DFT results

Task: estimate the r²SCAN result for BiNi2O4 [Fd-3m] (remark: the magnetic order is undecided).
Answer: maximum magnetic moment on an individual atom 1.50 Bohr magnetons, magnetization 0.43 T, absolute DOS spin polarization at E_F 21 % and min(E_non-FM) − E_FM 1 meV per magnetic atom

Task: estimate the r²SCAN result for Ca2Ta2O7 [Imma].
Answer: magnetic moment 0.00 μB per atom

Task: estimate the r²SCAN result for Ru2Ge [Pnma].
Answer: crystal density 11.06 g/cm3, cohesive energy per atom 5.57 eV per atom and electronic density of states at the Fermi level N(E_F) 0.788 per eV per atom

Q: What does HSE give for Si₃F₁₀ [P-1, no. 2]?
A: The V/N is 18.7 A^3/atom.

Q: What does HSE give for ordered ZnSb₁.₅As₀.₅ [P4₁, no. 76]?
A: The calculated VBM–CBM gap is 1.14 eV.

Task: estimate the r²SCAN result for LuBi3O6 [R3].
Answer: formation energy from the elements -1.86 eV per atom

Q: What does a learned potential, on a structure that the potential relaxed and DFT didn't give for Ti₆GaSbH₂ [Fm-3m, no. 225]?
A: The volume of the MLFF-optimized structure without DFT optimization is 13.68 A^3/atom, the MLIP formation energy (MLIP-relaxed structure, no DFT relaxation) is -0.431 eV per atom and the energy relative to competing phases from a machine-learning potential, on a geometry optimized with the potential but not with DFT is 22 meV per atom.

Task: estimate the r²SCAN result for CuB6Se2 [C2/c] (temperature: 300).
Answer: four-phonon (4ph) share of scattering among the phonons responsible for heat transport at 300 K from the Peierls–Boltzmann equation in r2SCAN 6.8 % and κ-weighted median phonon MFP (r2SCAN, BTE, 300 K) 8.3 nm

Q: What does r2SCAN+U, Reuss's bound at 300 K give for Mg3VO4 [P2/c]?
A: The Reuss-averaged bulk modulus at 300 K from r2SCAN with a Hubbard U correction is 162.6 GPa.

Q: What does r2SCANh give for MgZn₂Al₃Sb₃Te₃ [P2₁, no. 4]?
A: The magnetic moment is 0.00 μB per atom.

Task: estimate the phonons alone in r2SCAN, at 300 K result for Sc₂Cu₂Si₃ [Cmcm, no. 63].
Answer: r2SCAN electron mean free path at 300 K, including any spin-orbit correction 10.2 nm and intrinsic (phonon-limited) resistivity ρ at 300 K 29.28 μΩ cm

Q: What does r²SCAN give for Ta₄Ru₂C [Fd-3m, no. 227]?
A: The V/N is 15.0 A^3/atom.

Q: What does r²SCAN give for MgV₂F₆ [C2/m, no. 12]?
A: The magnetic moment is 0.00 μB per atom.

Q: What does phonons at Γ and the response to a field (r2SCAN) give for Mg₃MoO₆ [R3, no. 146]?
A: The static permittivity entered in the AMSET transport calculation is 17.2 and the effective energy of the polar optical phonons is 80 meV.

Q: What does r²SCAN give for AgHg₂InS₄ [I-42m, no. 121]?
A: The G-modulus is 15 GPa and the modulus of elasticity in tension is 40 GPa.

Q: What does r²SCAN give for Ba6SnNb4O18 [R-3m]?
A: The magnetic moment is 0.00 μB per atom.

Task: estimate the HSE result for Rb₂Se₅ [P2₁2₁2₁, no. 19].
Answer: calculated VBM–CBM gap 1.65 eV

Task: estimate the Meep, on r2SCAN result for BaOsIrB₂ [I-4m2, no. 119].
Answer: wire-grid polarisation extinction ratio for 248 nm light 47.5 dB and wire-grid polarizer transmittance at 248 nm 42 %

Task: estimate the r2SCAN+rVV10 result for ZnSn₇O₈ [R3, no. 146].
Answer: crystal density 5.76 g/cm3, energy above the convex hull of competing phases 180 meV per atom and cohesive energy per atom 4.36 eV per atom

Q: What does Meep, on r2SCAN+U with the gap of HSE06 give for Al₂VO₅ [Cmcm, no. 63]?
A: The wire-grid polarisation extinction ratio for 193 nm light is 12.4 dB and the wire-grid polarizer transmittance at 193 nm is 49 %.

Q: What does r²SCAN give for ZnSiO3 [Pnma] (remark: without LO-TO splitting)?
A: The highest Γ-point phonon frequency is 844 1/cm.

Q: What does Boltzmann equation in r2SCAN give for TlLa2TaMo2O12 [P-1] (temperature: 300)?
A: The orientation-averaged phonon thermal conductivity at 300 K from r²SCAN Boltzmann transport calculations is 0.79 W/m-K, the minimum principal component of κ_ph(300 K) from the BTE at the r²SCAN level is 0.54 W/m-K, the max-to-min anisotropy ratio of the phonon thermal conductivity at 300 K from r²SCAN BTE calculations is 1.86, the r2SCAN average phonon linewidth-to-frequency ratio at 300 K is 5.9 % and the coherence fraction κ_C/(κ_P + κ_C) at 300 K from r2SCAN BTE calculations is 59.76 %.

Task: estimate the r2SCAN+U result for CuAu₂O₄ [I4₁/a, no. 88].
Answer: incompressibility 53 GPa

Q: What does r²SCAN give for CaSc2BC3 [Cmcm]?
A: The V/N is 13.4 A^3/atom.